Simulation summary

InGaZnO4 (indium gallium zinc oxide) (P2/m), Al atom occupying a Ga lattice site (Al_Ga), Ga and Zn ordered in rows, charge 0, atom: O with 1 Al at 1.80 Å, 2 Zn at 1.98 Å and 1 Ga at 2.18 Å, 1.8 Å from the defect / HSE06 ΔSCF on r2SCAN geometries (remark: such values missed their lab check) / ΔEB(O 1s) relative to the same site in the perfect lattice: -0.09 eV / O 1s core-level shift with respect to the site-averaged pristine bulk value: -0.03 eV